Compound & Case & Method & Remark & Result \\
\hline
non-crystalline InGaZnO$_{4}$ formed by cooling at 3 kelvin per picosecond & O atom (bonded to 3 In; 3.12 Å from the defect) at interstitial H (charge -1; as a hydroxyl; nearest metals Ga at 2.4 Å, Ga at 2.4 Å, In at 2.6 Å, In at 2.7 Å and In at 2.9 Å) & LAK on r2SCAN geometries & such values missed their lab check; a learned potential made the glass; metals trap two of the electrons, and in HSE06 such forms are almost never as stable as charge +1 & ¹⁷O quadrupole coupling constant (C_Q) 3.96 MHz \\
intact O$_{2}$ molecule in the interstitial space of amorphous In–Ga–Zn oxide (In/Ga/Zn = 5/1/6) & charge -2, as a peroxide ion, with O bonded to Zn at 1.97 Å, In at 2.28 Å, and O bonded to In at 2.19 Å, In at 2.27 Å & DFT-r2SCAN & a learned potential made the glass; in a larger cell the conduction band may take its electrons & O–O bond length 1.486 Å; harmonic wavenumber of the highest localised defect vibration (host immobilised) 853 1/cm; mean Bader atomic charge Q$_{B}$ of the specified O atoms -0.71 e \\
bare Cu(111) surface & reaction Hf(NEtMe)4 → Hf(NEtMe)3* + NEtMe* (Hf(NEtMe)4 = tetrakis(ethylmethylamido)hafnium) at a full inhibitor layer of pyridine (bound by pyridine → C5H4N* + ½ H2; 4.7 per nm²), less one molecule per cell,, 1.48 nm² cell & r2SCAN+rVV10 & not checked against measurements; from a constrained structure, not a true saddle & E$_{TS}$ relative to the separated reactants 2.37 eV; activation barrier relative to the adsorbed state 3.51 eV; E$_{TS}$(inhibited) − E$_{TS}$(uninhibited), each at its best site 3.89 eV \\
solid Zr(acac)3(OiPr) & molecular crystal, space group Pna21, 4 formula units per primitive cell & r2SCAN+rVV10//rev-vdW-DF2 & the same calculation in rev-vdW-DF2 missed its lab check on differences between like compounds & static energy of sublimation ΔE$_{sub}$, phonons and molecular vibrations excluded 160.6 kJ mol⁻¹; heat of sublimation at 298 K (approximated as static energy − 2RT) 155.7 kJ mol⁻¹ \\
amorphous oxide with a metal composition of In:Ga:Zn = 3:1:1 & O atom (neighbours Ga at 1.85 Å (which has 4 O), Ga at 1.88 Å (4 O), Zn at 1.93 Å (4 O); 2.44 Å from the defect) at interstitial H (charge -1; as H on metal; nearest metals In at 1.8 Å, Ga at 1.8 Å, In at 3.1 Å, Ga at 3.1 Å and In at 3.4 Å) & r2SCAN ΔSCF & not checked against measurements; a learned potential made the glass; usually not the lowest form at this charge; without the cell's charged background, about 0.2 eV higher per unit of positive charge & XPS chemical shift ΔE$_{b}$ of the O 1s level relative to its mean in the defect-free film 0.08 eV \\
BOC(CH3)(CHC(CH3)(O)) adsorbed on Mo(110) & - & rev-vdW-DF2 & some starts fell apart, so it may be short-lived & shortest B-Mo distance (adsorbate B, surface Mo) 2.16 Å; shortest C-Mo distance (adsorbate C, surface Mo) 2.22 Å; shortest O-Mo distance (adsorbate O, surface Mo) 2.10 Å; length of the B–O bond in the adsorbed state 1.37 Å; max. O-C bond length (adsorbate) 1.48 Å; maximum C-C bond length within the adsorbate 1.51 Å \\
an isolated pair of neutral N and Ag atoms & lowest electronic state found, positive if the Ag end is positive & scalar-relativistic r2SCAN & - & permanent dipole moment (PDM) at R = 0.45 Å -0.27 D; permanent dipole moment (PDM) at R = 0.5 Å -3.68 D; permanent dipole moment (PDM) at R = 0.6 Å -2.58 D; permanent dipole moment (PDM) at R = 0.7 Å -2.60 D; permanent dipole moment (PDM) at R = 0.8 Å -2.55 D; permanent dipole moment (PDM) at R = 0.9 Å -2.25 D \\
β-ZrF$_{4}$(100) surface & reaction Zr(hfac)2* + 2 F* → Zr vacancy + ZrF2(hfac)2(g) at a top Zr atom (originally bonded to 6 F), 1.54 nm² cell & r2SCAN+rVV10 & not checked against measurements; crowded by its periodic images & desorption energy of the etching product 3.58 eV \\